Simulation summary

Crystal, Symmetry, System, experimental value, Method, Remark, Result
orthorhombic In2AlBAs4, "Amm2, #38", -, -, PET-MAD-S 1.6 (machine-learned potential), -, lowest optical phonon at the zone centre (negative if imaginary) 49.22 cm⁻¹
β-molybdenum digermanide, -, -, -, DFT-r2SCAN, -, density of states within about 0.2 eV of the Fermi level 0.157 states/eV per atom; mean Fermi velocity 4.256 10⁵ m/s; shear modulus (Hill average) 145.1 GPa; Young's modulus (Hill average) 341.5 GPa; elastic constant C11 329.4 GPa; elastic constant C12 109.1 GPa
C26H12Br4FeO2S12, C2/c, "+2% biaxial strain in the (001) plane, other dimensions held", -, HSE06+D3(BJ), -, largest spin moment on one atom 3.995 μB
tetragonal MgMnSe2, "P4/mmm, #123", at 2.5 gigapascals, -, DFT-HSE06, not the ground state; doubtful, calculated band gap 1.01 eV
tetragonal Na2ZnSnSe4, "I-42m, #121", at 4 gigapascals, -, DFT-PBEsol, -, volume 21.1 Å³/atom
orthorhombic Ga4AlSb2As3, "Imm2, #44", -, -, DFT-r2SCAN, -, bulk modulus 64 GPa
triclinic Ag3AuHg2O8, "P-1, #2", -2% strain applied along the [100] axis, -, DFT-PBEsol, -, electron effective mass 1.18 m_e
Ti3V2N4, C2/m, -, -, SOGGA, -, formation energy -1.66 eV/atom
HfTaIr6, Fm-3m, -, -, SevenNet-0 (machine-learned potential), -, volume 15.3 Å³/atom
tetragonal CaPdBN, "P4/nmm, #129", "+3% biaxial strain in (110), no Poisson relaxation", -, DFT-r2SCAN, -, mean distance to the nearest neighbour 1.888 Å; shortest distance from B to its first shell of neighbours 1.370 Å; longest distance from B to its first shell of neighbours 1.370 Å
orthorhombic CO2 (carbon dioxide), "Cmce, #64", -, "CO2 (cubic): refractive index = 1.4 (at 589 nm, solid CO2)", G0W0+BSE, -, binding energy of the lowest direct exciton 4.803 eV; refractive index at 589 nm with excitons 1.477
tetragonal Sr7Bi3O2, "I4/mmm, #139", -, -, DFT-PBEsol, -, bulk modulus 36 GPa
L12 Pt3Ge, "Pm-3m, #221", -, -, rVV10, -, elastic constant C44 48.53 GPa; Poisson's ratio (Hill average) 0.396; longitudinal speed of sound in a polycrystal 3.766 km/s; transverse speed of sound in a polycrystal 1.560 km/s; elastic Debye temperature 207.9 K
orthorhombic Ti3Ta2NbGe4, "Amm2, #38", under biaxial strain of +2% in the (001) plane, -, PET-MAD-S 1.6 (machine-learned potential), -, volume 16.6 Å³/atom
tetragonal TaCo2Al3, "P4/mmm, #123", -, -, SevenNet-0 (machine-learned potential), -, formation energy -0.53 eV/atom
trigonal Hf3SSe5, "P31m, #157", -, -, vdW-DF2, -, volume 27.6 Å³/atom
hexagonal Co7Pd, "P-6m2, #187", under biaxial strain of -0.5% in the (10-10) plane, -, DFT-PBEsol, -, magnetic moment 1.46 μB/atom
tetragonal Ta2WFe, "P4/mmm, #123", "spin-polarized, FM", -, DFT (LDA), -, magnetic moment 0.12 μB/atom
monoclinic Ge6SSe2Te3, "C2/m, #12", -, -, DFT-r2SCAN, -, volume 23.9 Å³/atom
Cs6TaNbS8, P-43m, -, -, DFT-r2SCAN, -, onset of strong absorption (10 per μm) 3.196 eV; reflectance at 589 nm 13.56 %; refractive index at 589 nm 2.166; extinction coefficient at 589 nm 0.000; refractive index at 193 nm 1.561; extinction coefficient at 193 nm 0.610
hexagonal NaBeAs, "P63/mmc, #194", "+2% biaxial strain in (10-10), no Poisson relaxation", -, DFT-PBEsol, without LO-TO splitting, highest zone-center phonon 567 cm-1
orthorhombic AgSbO2, "Pma2, #28", -, -, TM, -, onset of strong absorption (10 per μm) 2.292 eV; reflectance at 589 nm 27.19 %; refractive index at 589 nm 3.148; extinction coefficient at 589 nm 0.297; refractive index at 193 nm 1.839; extinction coefficient at 193 nm 1.301
C2H7N3O2, P-1, at 2 GPa, -, MS1, -, electron effective mass 3.12 m_e
monoclinic Ta5Ag3, "C2/m, #12", "+1.6% biaxial strain in (010), no Poisson relaxation", -, TPSS, -, density of states within about 0.2 eV of the Fermi level 0.877 states/eV per atom